Simulation summary

We ran scalar-relativistic r2SCAN on an isolated pair of neutral C and Mn atoms (lowest electronic state found, positive if the Mn end is positive) and found that its electric dipole moment at an internuclear distance of 0.35 Å is -2.25 D, its electric dipole moment at an internuclear distance of 0.4 Å is -2.67 D, its electric dipole moment at an internuclear distance of 0.45 Å is -3.10 D, its electric dipole moment at an internuclear distance of 0.5 Å is -3.46 D, its electric dipole moment at an internuclear distance of 0.6 Å is -3.71 D and its electric dipole moment at an internuclear distance of 0.7 Å is -2.24 D.
When the chlorine–tellurium neutral-atom pair in isolation (lowest state found, positive when the dipole vector (− to +) points toward Te) is calculated with scalar-relativistic r2SCAN, the electric dipole moment at an internuclear distance of 0.6 Å is -0.68 D, the electric dipole moment at an internuclear distance of 0.7 Å is -0.30 D, the electric dipole moment at an internuclear distance of 0.8 Å is 0.51 D, the electric dipole moment at an internuclear distance of 0.9 Å is -1.05 D, the electric dipole moment at an internuclear distance of 1 Å is -1.66 D and the electric dipole moment at an internuclear distance of 1.1 Å is -2.19 D.
When gaseous [AlH2(vinyl)]2 is calculated with PBE0-D3(BJ), the dipole moment of the molecule, μ is 0.02 D, the HOMO level is -7.94 eV, the calculated HOMO-LUMO energy gap is 6.76 eV, the ZPVE is 300.7 kJ mol⁻¹, the S°_298 is 399 J/(mol K) and the ω of the strongest IR band (harmonic) is 1465 cm^-1.
We ran PBE0-D3(BJ) on gaseous PH2(OSiMe3) and found that its dipole moment of the molecule, μ is 1.92 D, its HOMO level is -7.07 eV, its calculated HOMO-LUMO energy gap is 6.69 eV, its ZPVE is 349.4 kJ mol⁻¹, its S°_298 is 416 J/(mol K) and its ω of the strongest IR band (harmonic) is 963 cm^-1.
We ran PBE0-D3(BJ) on gaseous Mg(iPr)Cl and found that its dipole moment of the molecule, μ is 2.37 D, its HOMO level is -6.63 eV, its calculated HOMO-LUMO energy gap is 5.47 eV, its ZPVE is 245.0 kJ mol⁻¹, its S°_298 is 359 J/(mol K) and its ω of the strongest IR band (harmonic) is 2991 cm^-1.
When the zirconium–cesium neutral-atom pair in isolation (lowest state found, positive when the dipole vector (− to +) points toward Cs) is calculated with scalar-relativistic r2SCAN, the electric dipole moment at an internuclear distance of 0.8 Å is 1.93 D, the electric dipole moment at an internuclear distance of 0.9 Å is 2.91 D, the electric dipole moment at an internuclear distance of 1 Å is 3.25 D, the electric dipole moment at an internuclear distance of 1.1 Å is 2.90 D, the electric dipole moment at an internuclear distance of 1.2 Å is 1.75 D and the electric dipole moment at an internuclear distance of 1.3 Å is 0.70 D.
When gaseous Ag2(C10H19N2)2 (C10H19N2 has SMILES CC(C)(C)N=C1CCC(C)(C)[N-]1) (from the crystal with space group P21/c, 2 formula units per primitive cell) is calculated with rev-vdW-DF2, the magnitude of the molecular dipole is 0.00 D, the average Ag–N bond length is 2.095 Å and the mean bridged Ag-Ag distance is 2.679 Å.
We ran PBE0-D3(BJ) on gaseous Ti(NMe2)3(OtBu) and found that its dipole moment of the molecule, μ is 0.46 D, its HOMO level is -5.86 eV, its calculated HOMO-LUMO energy gap is 5.52 eV, its ZPVE is 971.8 kJ mol⁻¹, its S°_298 is 664 J/(mol K) and its ω of the strongest IR band (harmonic) is 2967 cm^-1.
We ran ωB97X-D3(BJ) on gaseous Y(SiH2Cl)Cl2 and found that its electric dipole magnitude is 2.28 D.
When gaseous GeF4(SMe2) (name: (dimethyl sulfide)tetrafluorogermanium) is calculated with ωB97M-V without VV10//ωB97X-D3(BJ), the permanent dipole moment (PDM) is 6.36 D.
We ran ωB97M-V without VV10//ωB97X-D3(BJ) on gaseous GaH2(OMe) (name: dihydrido(methoxo)gallium) and found that its permanent dipole moment (PDM) is 1.17 D.
When gaseous SnMe3(O2CH) (name: (formato)trimethyltin) is calculated with ωB97M-V without VV10//ωB97X-D3(BJ), the permanent dipole moment (PDM) is 2.26 D.
When the aluminum–tantalum neutral-atom pair in isolation (lowest state found, positive when the dipole vector (− to +) points toward Ta) is calculated with scalar-relativistic r2SCAN, the electric dipole moment at an internuclear distance of 2 Å is 1.71 D, the electric dipole moment at an internuclear distance of 2.2 Å is 1.33 D and the electric dipole moment at an internuclear distance of 2.4 Å is 1.44 D.
We ran scalar-relativistic r2SCAN on the scandium–rhodium neutral-atom pair in isolation (lowest state found, positive when the dipole vector (− to +) points toward Rh) and found that its electric dipole moment at an internuclear distance of 0.25 Å is 1.89 D, its electric dipole moment at an internuclear distance of 0.3 Å is 1.98 D, its electric dipole moment at an internuclear distance of 0.35 Å is 0.28 D, its electric dipole moment at an internuclear distance of 0.4 Å is -3.03 D, its electric dipole moment at an internuclear distance of 0.45 Å is -4.57 D and its electric dipole moment at an internuclear distance of 0.5 Å is -4.73 D.
We ran scalar-relativistic r2SCAN on the technetium–cadmium neutral-atom pair in isolation (lowest state found, positive when the dipole vector (− to +) points toward Cd) and found that its electric dipole moment at an internuclear distance of 0.35 Å is -0.66 D, its electric dipole moment at an internuclear distance of 0.4 Å is -1.11 D, its electric dipole moment at an internuclear distance of 0.45 Å is -2.03 D, its electric dipole moment at an internuclear distance of 0.5 Å is -2.92 D, its electric dipole moment at an internuclear distance of 0.6 Å is -4.22 D and its electric dipole moment at an internuclear distance of 0.7 Å is -4.08 D.
When gaseous [PbI2]2 is calculated with PBE0-D3(BJ), the dipole moment of the molecule, μ is 3.52 D, the HOMO level is -7.08 eV, the calculated HOMO-LUMO energy gap is 4.68 eV, the ZPVE is 6.0 kJ mol⁻¹, the S°_298 is 514 J/(mol K) and the ω of the strongest IR band (harmonic) is 156 cm^-1.
We ran ωB97X-D3(BJ) on gaseous Ir(cyclo[CH2CH2CHCHCH2CHCHCH])(EtCp) and found that its electric dipole magnitude is 1.41 D.
When gaseous GeH2F2 (name: difluorogermane) is calculated with ωB97M-V without VV10//ωB97X-D3(BJ), the permanent dipole moment (PDM) is 2.75 D.
We ran ωB97X-D3(BJ) on gaseous IrH(acac)I(CO)2 (acac: acetylacetonate) and found that its electric dipole magnitude is 4.42 D.
We ran scalar-relativistic r2SCAN on the chlorine–tungsten neutral-atom pair in isolation (lowest state found, positive when the dipole vector (− to +) points toward W) and found that its electric dipole moment at an internuclear distance of 1.3 Å is -0.07 D, its electric dipole moment at an internuclear distance of 1.4 Å is 0.12 D, its electric dipole moment at an internuclear distance of 1.5 Å is 0.23 D, its electric dipole moment at an internuclear distance of 1.6 Å is 0.23 D, its electric dipole moment at an internuclear distance of 1.8 Å is 0.81 D and its electric dipole moment at an internuclear distance of 2 Å is 1.59 D.
When gaseous Zn2(C6H12NS2)4 (C6H12NS2 has SMILES CCN(C(=S)[S-])C(C)C) (from the crystal with space group P21/c, 2 formula units per primitive cell) is calculated with rev-vdW-DF2, the magnitude of the molecular dipole is 0.31 D, the lowest harmonic wavenumber is 9 cm^-1 and the average Zn–S bond length is 2.481 Å.
When gaseous ZnMe2(OMe2) (name: (dimethyl ether)dimethylzinc) is calculated with ωB97M-V without VV10//ωB97X-D3(BJ), the permanent dipole moment (PDM) is 3.19 D.
When gaseous BMe(OH2) (name: aqua(methyl)boron) is calculated with ωB97M-V without VV10//ωB97X-D3(BJ), the permanent dipole moment (PDM) is 4.82 D.
When the tin–tellurium neutral-atom pair in isolation (lowest state found, positive when the dipole vector (− to +) points toward Te) is calculated with scalar-relativistic r2SCAN, the electric dipole moment at an internuclear distance of 1.4 Å is 1.11 D, the electric dipole moment at an internuclear distance of 1.5 Å is 1.02 D, the electric dipole moment at an internuclear distance of 1.6 Å is 0.89 D, the electric dipole moment at an internuclear distance of 1.8 Å is 0.46 D, the electric dipole moment at an internuclear distance of 2 Å is -0.17 D and the electric dipole moment at an internuclear distance of 2.2 Å is -0.95 D.
We ran rev-vdW-DF2 on gaseous Mo(C16H20)H2 (C16H20 has SMILES CC(C)(c1ccc[cH-]1)C(C)(C)c1ccc[cH-]1) (from the crystal with space group C2/c, 4 formula units per primitive cell) and found that its magnitude of the molecular dipole is 2.50 D and its average Mo–C bond length is 2.281 Å.
We ran rev-vdW-DF2 on gaseous Os(C5H5)2 (from the crystal with space group Pnma, 4 formula units per primitive cell, hypothetical packing copied from the Ru analogue) and found that its magnitude of the molecular dipole is 0.00 D, its lowest harmonic wavenumber is 38 cm^-1 and its average Os–C bond length is 2.196 Å.
When gaseous Hf(NMe2)3(NSi2H6) (NSi2H6: disilylamido) is calculated with PBE0-D3(BJ), the dipole moment of the molecule, μ is 2.32 D, the HOMO level is -6.22 eV, the calculated HOMO-LUMO energy gap is 5.87 eV, the ZPVE is 788.7 kJ mol⁻¹, the S°_298 is 664 J/(mol K) and the ω of the strongest IR band (harmonic) is 988 cm^-1.
When the nitrogen–aluminum neutral-atom pair in isolation (lowest state found, positive when the dipole vector (− to +) points toward Al) is calculated with scalar-relativistic r2SCAN, the electric dipole moment at an internuclear distance of 0.07 Å is 4.00 D, the electric dipole moment at an internuclear distance of 0.1 Å is 4.76 D, the electric dipole moment at an internuclear distance of 0.125 Å is 3.20 D, the electric dipole moment at an internuclear distance of 0.15 Å is -0.69 D, the electric dipole moment at an internuclear distance of 0.2 Å is -1.50 D and the electric dipole moment at an internuclear distance of 0.25 Å is -1.27 D.
We ran ωB97M-V without VV10//ωB97X-D3(BJ) on gaseous SnCpCl3 (name: trichloro(cyclopentadienyl)tin) and found that its permanent dipole moment (PDM) is 2.98 D.
When gaseous MoH5 is calculated with PBE0-D3(BJ), the dipole moment of the molecule, μ is 1.23 D, the HOMO level is -6.95 eV, the calculated HOMO-LUMO energy gap is 4.45 eV, the ZPVE is 89.8 kJ mol⁻¹, the S°_298 is 259 J/(mol K) and the ω of the strongest IR band (harmonic) is 1890 cm^-1.
When the gold–lead neutral-atom pair in isolation (lowest state found, positive when the dipole vector (− to +) points toward Pb) is calculated with scalar-relativistic r2SCAN, the electric dipole moment at an internuclear distance of 1.6 Å is 0.43 D, the electric dipole moment at an internuclear distance of 1.8 Å is 0.35 D, the electric dipole moment at an internuclear distance of 2 Å is 0.45 D, the electric dipole moment at an internuclear distance of 2.2 Å is 0.72 D and the electric dipole moment at an internuclear distance of 2.4 Å is 1.17 D.
When gaseous MoO2(NH2)2 (name: diamidodioxomolybdenum) is calculated with ωB97M-V without VV10//ωB97X-D3(BJ), the permanent dipole moment (PDM) is 3.83 D.